r2SCAN+SOC predicts that Sb_Te (site 1 of 2) in SrSn₂Te₃ [C2/m, no. 12] (1 of 15 replaced) (remark: doubtful: it includes the strain energy of another functional's geometry) has an energy of substitution of 1.28 eV.